| Crystal | Symmetry | Case | Theory | Remark | Result |
|---|---|---|---|---|---|
| orthorhombic Cr2MnTeO8 | No. 65 | - | MACE-MPA-0 (machine-learned potential) | not the ground state; without LO-TO splitting | highest zone-center phonon 700 cm⁻¹ |
| orthorhombic Ag3Co5 (100) | No. 44 | d_slab = 3.9 Å | r2SCAN | - | density of states within about 0.2 eV of the Fermi level 0.593 states/eV per atom; spin polarisation near the Fermi level -41.77 %; largest spin moment on one atom 2.145 μB |